First-principles data

## aqueous [BiF5]²⁻, square pyramidal, singlet
B3LYP-D4/C-PCM with 12 explicit outer waters results
average Bi–F bond length: 2.242 Å
number of hydrogen bonds donated to outer-sphere water molecules: 0.00
nHB accepted from outer-shell waters: 9